DFT results

With r2SCAN with spin–orbit coupling, we obtain for LaV4Fe8 (I4/mmm) a MAE density of -0.38 MJ/m³ and a magnetic anisotropy energy (MAE) of -0.036 meV per magnetic atom. With DFT-r2SCAN, we obtain for CePt (Cmcm) a partial DOS of Ce 5d states at E_F per eV and Ce atom of 0.86, a partial DOS of Ce 4f states at E_F per eV and Ce atom of 2.37 and a partial DOS of Pt 5d states at E_F per eV and Pt atom of 0.12. Calculations on NaZn(CO₃)(OH) (Pc) with DFT-r2SCAN yield an rms vibrational amplitude of sodium along a single axis at T = 0 K of 0.071 angstrom, an rms vibrational amplitude of zinc along a single axis at T = 0 K of 0.047 angstrom, an rms vibrational amplitude of hydrogen along a single axis at T = 0 K of 0.126 angstrom, an rms vibrational amplitude of carbon along a single axis at T = 0 K of 0.055 angstrom and an rms vibrational amplitude of oxygen along a single axis at T = 0 K of 0.065 angstrom. With DFT-r2SCAN, we obtain for Al₃AuRhNiZr₃ (P-6) a zz component of the Au electric-field-gradient tensor in its principal axis system of 21.4 ×10²¹ V/m² and an EFG asymmetry parameter η at the Au site of 0.00. With DFT-r2SCAN, we obtain for Co₂La₅Te (I4/mcm) a Weiss temperature θ_W of 19 K. With DFT-r2SCAN, we obtain for MoN on InAs(001) an interface energy of 1.03 J m-2. Calculations on Sc3ZrCo (C2/m) with r2SCAN with spin–orbit coupling yield a MAE density of 0.012 MJ/m³ and a magnetic anisotropy energy (MAE) of 0.0081 meV per magnetic atom. Calculations on the Mössbauer signal from 197Au nuclei in AuPd₉Fe₂ (P4/mmm) with DFT-r2SCAN yield a gold quadrupole splitting Δ of 0.34 mm/s, a zz component of the Au electric-field-gradient tensor in its principal axis system of 3.18 ×10²¹ V/m² and an EFG asymmetry parameter η at the Au site of 0.00. Calculations on FeSc₃La (Pm-3m) with DFT-r2SCAN yield a mean spins by Hirshfeld partitioning (Fe) of 0.85 μB. With DFT-r2SCAN, we obtain for OsMgYb₂O₆ (R-3) an unsigned quadrupole coupling constant (QCC) of Os of 141 MHz and a frequency of the uppermost Os NQR line of 70.4 MHz. Calculations on Rh₂NiCaB (P4/mmm) with r2SCAN with spin–orbit coupling yield a Rh orbital magnetic moment (spin quantization axis along c) of 0.011 μB, a μ_orb of Ni (spins ∥ a) of 0.018 μB and a μ_orb of Rh (spins ∥ a) of 0.018 μB. Calculations on Bi₂La₂Sr (P4/mbm) with r2SCAN+rVV10 yield an unsigned quadrupole coupling constant (QCC) of La of 37.5 MHz, a frequency of the uppermost La NQR line of 7.63 MHz, a zz component of the Bi electric-field-gradient tensor in its principal axis system of -2.16 ×10²¹ V/m², an EFG asymmetry parameter η at the Bi site of 0.66, an unsigned quadrupole coupling constant (QCC) of Bi of 22.0 MHz and a frequency of the uppermost Bi NQR line of 3.53 MHz. Calculations on hole transport in Cu₂O₃ (Fdd2) with HSE06 with spin–orbit coupling (remark: The holes are so heavy that they may hop rather than move in bands, which the calculation assumes) yield a peak τ-scaled power factor σS²/τ at 300 K of 21 ×10¹⁰ W/(m K² s), a peak τ-scaled power factor σS²/τ at 600 K of 30 ×10¹⁰ W/(m K² s) and a peak τ-scaled power factor σS²/τ at 900 K of 30 ×10¹⁰ W/(m K² s). With HSE06 with spin–orbit coupling, we obtain for n-type carriers in ordered HgTe₀.₈Se₀.₂ (R3m) a largest ratio of power factor to scattering time at 300 K with a thermopower of at least 100 μV/K in magnitude of 1.6 ×10¹⁰ W/(m K² s) and a largest ratio of power factor to scattering time at 600 K with a thermopower of at least 100 μV/K in magnitude of 3.0 ×10¹⁰ W/(m K² s). With r2SCAN+rVV10, we obtain for I-43d Bi4Si3O12(100) on P41212 SiO2(001) a W_sep of 1.84 J m-2 and a potential step due to the interface dipole of -1.89 eV. Calculations on holes in W3MoS8 (P-6m2) with HSE06 with spin–orbit coupling yield a largest ratio of power factor to scattering time at 300 K with a thermopower of at least 100 μV/K in magnitude of 2.4 ×10¹⁰ W/(m K² s), a largest ratio of power factor to scattering time at 600 K with a thermopower of at least 100 μV/K in magnitude of 8.0 ×10¹⁰ W/(m K² s) and a largest ratio of power factor to scattering time at 900 K with a thermopower of at least 100 μV/K in magnitude of 23 ×10¹⁰ W/(m K² s).